First-principles data

AgCuHgSnTe$_{4}$ in I$\bar{4}$
functional: SevenNet-0 (machine-learned potential)
formation energy per atom: -0.19 eV atom⁻¹

Au$_{2}$LiMgSc$_{8}$Zn$_{4}$ in P2/m
functional: PBEsol
formation energy per atom: -0.39 eV atom⁻¹

Cu$_{2}$Mg$_{4}$Pd in R$\bar{3}$m
functional: HSE06
formation energy per atom: -0.28 eV atom⁻¹

IrPb in P6$_{3}$/mmc
functional: HSE06
formation energy per atom: 0.12 eV atom⁻¹

Mg$_{3}$O$_{6}$Sc$_{2}$ in R3m
functional: HSE06
formation energy per atom: -3.12 eV atom⁻¹

GaPPd$_{5}$ in P4/mmm
functional: SCAN+rVV10
formation energy per atom: -0.60 eV atom⁻¹

ordered In$_{0.5}$Al$_{2.5}$BN$_{4}$ in P3m1
functional: HSE06
formation energy per atom: -0.95 eV atom⁻¹

ordered BaCuP$_{0.5}$As$_{0.5}$ in P$\bar{6}$m2
functional: PET-MAD-S 1.6 (machine-learned potential)
formation energy per atom: -0.91 eV atom⁻¹

NOSn$_{6}$ in R$\bar{3}$
functional: r2SCAN
formation energy per atom: 0.26 eV atom⁻¹

YNi2In in P63/mmc
functional: MACE-MPA-0 (machine-learned potential)
formation energy per atom: -0.39 eV atom⁻¹

Rb2InAuH6 in I4/mmm
functional: LDA
remark: doubtful: it includes the strain energy of another functional's geometry
formation energy per atom: -0.19 eV atom⁻¹

AlSnV$_{4}$ in I422
functional: r2SCAN+SOC
formation energy per atom: 0.17 eV atom⁻¹

cubic Sr2MoCdO6 in No. 225
functional: HSE06
remark: doubtful: it includes the strain energy of another functional's geometry
formation energy per atom: -2.22 eV atom⁻¹

CNTi$_{2}$ in P$\bar{3}$m1, P$\bar{3}$m1-ordered, unlike-pair fraction 33%
functional: LDA
remark: doubtful: it includes the strain energy of another functional's geometry
formation energy per atom: -1.39 eV atom⁻¹

CuSrTe$_{2}$ in Cmcm
functional: WC
remark: doubtful: it includes the strain energy of another functional's geometry
formation energy per atom: -0.74 eV atom⁻¹

Mo$_{2}$S$_{4}$V in C2/m
functional: SCAN
remark: doubtful: it includes the strain energy of another functional's geometry
formation energy per atom: -0.94 eV atom⁻¹

S$_{7}$Sn$_{3}$TaTe in P3m1
functional: rev-vdW-DF2
formation energy per atom: -0.42 eV atom⁻¹

ordered PbS$_{0.25}$Te$_{0.75}$ in R3m
functional: MACE-MPA-0 (machine-learned potential)
formation energy per atom: -0.44 eV atom⁻¹

CrPt$_{3}$Se$_{8}$ in C2/m
functional: r2SCAN+rVV10
formation energy per atom: -0.49 eV atom⁻¹

CY in F$\bar{4}$3m
functional: r2SCAN+SOC
formation energy per atom: 0.33 eV atom⁻¹

NaSnF2Cl in P21/m
functional: MS2
remark: doubtful: it includes the strain energy of another functional's geometry
formation energy per atom: -2.06 eV atom⁻¹

Lu3PtAu2 in P4/mmm
functional: HSE06
formation energy per atom: -1.05 eV atom⁻¹

Co$_{2}$La$_{6}$Pd in P$\bar{3}$1m, P$\bar{3}$1m-ordered, unlike-pair fraction 33%
functional: PBEsol
formation energy per atom: -0.15 eV atom⁻¹

CuNb$_{8}$Ni$_{3}$ in C2/m
functional: r2SCAN
formation energy per atom: -0.07 eV atom⁻¹

Ag$_{6}$AlMg$_{8}$Sn in I4/mmm
functional: TM
remark: doubtful: it includes the strain energy of another functional's geometry
formation energy per atom: -0.13 eV atom⁻¹

Sn3SeTe2 in P-3m1, P-3m1 order with 17% unlike pairs
functional: PBEsol
formation energy per atom: -0.34 eV atom⁻¹

GeO$_{5}$Sc$_{2}$Zn in P3m1
functional: r2SCAN+rVV10
formation energy per atom: -2.53 eV atom⁻¹

PtSe$_{8}$Sn$_{2}$Zr in P2/m
functional: LDA
remark: doubtful: it includes the strain energy of another functional's geometry
formation energy per atom: -0.54 eV atom⁻¹

CoS$_{2}$Zn in P$\bar{4}$m2
functional: r2SCAN+rVV10
formation energy per atom: -0.54 eV atom⁻¹

CuGeZr in P4/nmm
functional: MS2
formation energy per atom: -0.69 eV atom⁻¹

ZrTiV3Fe in R3m
functional: HSE06
formation energy per atom: 0.08 eV atom⁻¹

Hf$_{2}$MoN$_{2}$V in Amm2
functional: PBEsol
formation energy per atom: -1.03 eV atom⁻¹